Formula  Symmetry  Theory  Remark  Result
HfBa2O4  I4/mmm, No. 139  PBE  doubtful  shortest Ba–X distance (X in the first shell) 2.693 Å
BaNCSCl  P21/m, No. 11  PBE  -  shortest Ba–X distance (X in the first shell) 2.872 Å; longest Ba–neighbour distance in the first coordination sphere 3.671 Å